First-principles data

| Formula | Space group | Functional | Result |
|---|---|---|---|
| monoclinic Pb$_{2}$Cl$_{3}$F | C2/m | r²SCAN+rVV10 | avg. Bader charge (Pb) 1.40 e; avg. Bader charge (Cl) -0.66 e; avg. Bader charge (F) -0.82 e |
| triclinic Hf$_{2}$ON$_{2}$ | P1 | r2SCAN meta-GGA | energy above the ground-state hull 72 meV per atom; cohesive energy per atom 7.43 eV per atom; D$_{calc}$ 11.29 g cm⁻³; SOC-corrected formation energy -2.393 eV per atom |
| C16H19FO | P21 | r²SCAN+rVV10 | C–H nearest-neighbor distance 1.08 Å; C–O nearest-neighbor distance 1.21 Å; minimum C–C interatomic distance 1.38 Å; C–F nearest-neighbor distance 1.42 Å |
| orthorhombic SrPd | Cmcm | r2SCAN meta-GGA | imaginary part of the dielectric constant due to interband transitions at 3 eV 8.3; imaginary part of the dielectric constant due to interband transitions at 5 eV 4.1 |